DFT results

At the r2SCAN+rVV10 level, Ba₇SeS₅ (Cmcm) shows a nearest neighbours (Ba–S) of 3.07 Å and a nearest neighbours (Ba–Se) of 3.34 Å.